Computed values

Q: What does r²SCAN+rVV10 give for NO adsorbed on amorphous Al2O3 with 7.2 F per nm² (coverage 0.90 per nm², intact) (remark: one small patch, and a learned potential made the glass; the surface is metastable, as it has a lower form)?
A: The minimum N-Al distance between adsorbate N and surface Al is 2.22 Å and the largest change in nitrogen-oxygen bond length on adsorption is -0.008 Å.

Q: What does vdW-DF2 give for adsorbed NH₂ on clean NiAl(110) (coverage 1.08 per nm², intact)?
A: The minimum N-Al distance between adsorbate N and surface Al is 1.92 Å.